Calculated properties

1. bare (10-10) face of beta-Si$_3$N$_4$, C atom (bonded to 2 H, C and S) of intact adsorbed EtSH, adsorbate coverage of 0.76 per nm²: r2SCAN on r2SCAN+rVV10 geometries (remark: less sure, as electrons probably drifted into a level that the hole pulls down) Bader charge of C (with the core hole, counting its charge) -1.02 e, adsorbate's gain of Bader electrons with the core hole (which overstates the charge transfer) 0.19
2. fluorinated monoclinic HfO2(-111), with 18.3 F per nm², C atom (bonded to 2 O and C) of intact adsorbed CF3COOH, coverage 0.76 per nm²: r2SCAN on r2SCAN+rVV10 geometries (remark: the surface is metastable, as it has a lower form; a bond of the surface opens; less sure, as electrons probably drifted into a level that the hole pulls down) Bader charge of C (with the core hole, counting its charge) 0.63 e, adsorbate's gain of Bader electrons with the core hole (which overstates the charge transfer) 0.16
3. Al$_2$O$_3$(1-102) (α phase, hydroxylated, terminal OH: 4.1 nm⁻², bridging OH: 4.1 nm⁻²), C atom (in C5H7O2; bonded to 3 H and C; one of 2 alike) of reacted acetylacetone (enol) (split into C5H7O2 (on Al) and H (on O)), adsorbate coverage of 0.82 per nm²: r2SCAN on r2SCAN+rVV10 geometries (remark: other products may be lower) Bader charge of C (ground state) -0.05 e, Bader charge of C (with the core hole, counting its charge) -1.10 e, adsorbate's gain of Bader electrons with the core hole (which overstates the charge transfer) 0.11, range of the initial-state C 1s shifts over the like atoms (highest less lowest) 0.19 eV
4. 4H-carborundum, complex of oxygen in an interstitial position and interstitial carbon, 4H polytype, charge -2, on the C site with 4 Si at 1.88 to 1.90 Å, atom: C with 1 O at 1.44 Å, 1 C at 1.47 Å and 2 Si at 1.74 to 1.88 Å, part of the defect: r²SCAN Bader charge of C (ground state) -0.89 e
5. NH-terminated TiN(111) (1 ML of NH on the sites of the next N layer), C atom (in C4H10AlO; bonded to 3 H and C; one of 2 alike) of the adsorbed product of the step N-H* + AlMe2(OiPr) → N-AlMe(OiPr)* + CH4, adsorbate coverage of 1.08 per nm²: r2SCAN on r2SCAN+rVV10 geometries (remark: an idealized termination; the product may have lower forms; the hole is probably overscreened in this small cell) Bader charge of C (with the core hole, counting its charge) -1.15 e, adsorbate's gain of Bader electrons with the core hole (which overstates the charge transfer) 0.52